Calculations on Ti2Nb [I4/mmm, No. 139] with PBEsol yield a resistivity–mean free path product in the basal plane of 7.098 10⁻¹⁶ Ω m² and an out-of-plane (c-axis) ρλ product of 5.794 10⁻¹⁶ Ω m².
With PBEsol, we obtain for ordered Mo0.75W0.25N [P-6m2, No. 187] (uniaxial strain ∥ [11-20]: +1.6%) a lowest zone-centre optic mode frequency (negative when imaginary) of 120.5 cm-1.